crystal	symmetry	system	functional	remark	surface energy per unit area [J/m²]
WMoCr	P4/nmm	(100) surface, 9.1 Å film	LDA	doubtful: it includes the strain energy of another functional's geometry	3.7